DFT results

Calculations on a two-dimensional structure of Bi3SbSe2Te4 with RPBE (remark: doubtful) yield an ionization potential of 5.61 eV.